* β-Si3N4(0001) with 6.0 NH2 and 6.0 NH per nm², Cl atom (in Cl3H2NTa; bonded to Ta; one of 3 alike) of the adsorbed product of the step N-TaCl4* + NH3 → N-TaCl3(NH2)* + HCl (earlier: TaCl5 binds at N-H and loses Cl as HCl), coverage 0.67 per nm²: PBEsol ΔSCF on r2SCAN+rVV10 geometries (remark: not checked against measurements; the product may have lower forms) Cl 2p3/2 CLS relative to gas-phase TaCl5 (Cl bonded to Ta, averaged over 5 atoms) -3.46 eV
* perovskite SrTiO3 with 2 Na substituting for Sr and 1 O vacancy per 8 formula units, most favorable arrangement found, cell and ions relaxed, space group P1, pseudo-cubic axes with a ≤ b ≤ c, monodomain fixed-strain response at 0 K: GGA-PBEsol (remark: the same calculation in r2SCAN+rVV10 missed its lab check; a very soft mode makes the permittivity uncertain along one axis; the cell is polar, so this may be a frozen ferroelectric's response; its symmetry isn't settled; omits the quantum motion that keeps real SrTiO3 non-polar) average total (electronic + ionic) dielectric constant 256, static dielectric constant along a 530, static permittivity εb 131, static permittivity parallel to the c axis 107
* chlorinated monoclinic HfO2(-111) surface at a Cl coverage of 9.2 nm⁻², reaction Hf* + 4 Cl* + 3 Hdmae(g) → Hf vacancy + HfCl(dmae)3(g) + 3 HCl(g) (dmae = 2-dimethylaminoethoxide) at a top Hf atom (originally bonded to 4 O and 3 Cl), 1.31 nm² supercell: rev-vdW-DF2//r2SCAN+rVV10 (remark: r2SCAN+rVV10 missed its lab check on which materials etch; includes the strain of a crowded layer; may include a rearrangement of the surface) overall reaction energy, normalised to the number of atoms removed 0.31 eV
* m-ZrO2, Cd replacing Zr (Cd_Zr), charge -1, spin 1/2, about C1 symmetry, nucleus: Zr with 7 O at 2.06 to 2.29 Å, 2.15 Å from the atom with the most spin: r2SCAN on HSE06 geometries (remark: this charge is never the stable one) CQ(⁹¹Zr) 25.4 MHz, net unpaired spin inside the atomic Voronoi polyhedron -0.009 electrons
* amorphous In-Ga oxide (In:Ga = 2:1), O atom (bonded to 1 In and 2 Ga; 2.51 Å from the defect) at an O vacancy (charge +2; the missing O was bonded to 3 In and 1 Ga; nearest metals In at 2.3 Å, Ga at 2.4 Å, In at 2.5 Å, In at 3.2 Å and Ga at 3.5 Å): HSE06 on r2SCAN geometries (remark: such values missed their lab check; a learned potential made the glass) ¹⁷O quadrupolar coupling constant C_Q 5.37 MHz
* CdS (cadmium sulfide) (P6_3mc), wurtzite phase, under uniaxial tensile stress in the [0001] direction: r2SCAN meta-GGA stiffness of the softest long-wavelength acoustic mode at a tensile strain of 16.9% 7.4 GPa
* α-cristobalite SiO2(101) with a single-silanol density of 4.9 nm⁻², band of the Ge-O stretch of OH bonded to Ge (mixed with the motion of the slab's own bonds; the lower in wavenumber of 2 such; one mode per cell) at the reacting site after the step Ge-O-H* + Hf(NMe2)4 → Ge-O-Hf(NMe2)3* + HNMe2 (earlier: GeCl4 binds at O-H and loses Cl as HCl, then H2O replaces the grafted group's Cl with OH, releasing HCl (three times)), 1.6 nm² surface cell: GGA-PBEsol (remark: the product may have lower forms) avg. bond length (stretching bonds) 1.771 Å
* Al on Si's site near the interface of SiO2 on the polar faces of 4H-SiC, 3.2 Å into the 4H-SiC from interface 1, the Si face, (0001), of 4H-SiC against SiO2, at a site bonded to 4 C, Fermi level at the VBM of 4H-SiC, against fcc Al and Si: HISS (remark: one site in one model; a charge may be bound only by the small cell; a hybrid's energy for a metal is a doubtful reference; not checked against measurements) formation energy (q = 0) 2.23 eV
* the reaction HCHO* → HCO* + H* on Rh(111) precovered with 1.9 (MeCp) per nm², 1.57 nm² cell: RPBE//rev-vdW-DF2 (remark: any barrier to entering the layer is left out) TS energy vs. gas-phase reactant -0.12 eV
* diamond cubic Si (Fd-3m), Bi on Si's site next to interstitial C, net spin 1 μB at charge 0 and 0 μB at charge -1: DD-r2SCAN charge-state transition level (0/-1) referenced to the VBM 0.80 eV, charge-state transition level (0/-1) under the CBM 0.35 eV
* a shorted capacitor of tetragonal (P4mm) BaTiO3 (001) between Pt(001) electrodes, 17 cation planes thick, ending in TiO2, fcc Pt strained to fit the film, abrupt single-domain model, with Nb in place of all the outermost cations at its top interface, polarized toward the top interface, planes counted from the interface that the polarization points away from: r2SCAN+rVV10 (remark: not checked against measurements) polar cation–anion off-centring along the film normal in cation layer 1 0.06 Å, polar cation–anion off-centring along the film normal in cation layer 2 0.15 Å, polar cation–anion off-centring along the film normal in cation layer 3 0.15 Å, polar cation–anion off-centring along the film normal in cation layer 4 0.14 Å, polar cation–anion off-centring along the film normal in cation layer 5 0.15 Å, polar cation–anion off-centring along the film normal in cation layer 6 0.14 Å
* wurtzite GaN, N self-interstitial neighboring Sn replacing Ga (N_i–Sn_Ga), most stable geometry for each charge state: r2SCAN meta-GGA (remark: the pair may not be bound; not checked against measurements) relaxation volume (charge state +2, electron reservoir at the VBM) 20.8 Å3, ΔV_rel (q = +2, EF = EC) 32.2 Å3, dΔE_f/dε for (001) in-plane biaxial strain (positive in tension), q = +2, εF = 0 at the VBM -504 meV/%, strain derivative of the defect formation energy for uniaxial stress along [100] (tensile strain positive), charge state +2, EF at the VBM, minimum over defect orientations -195 meV/%, maximum strain derivative of the defect formation energy over orientations, uniaxial tension along [100], charge state +2, Fermi level at the VBM -120 meV/%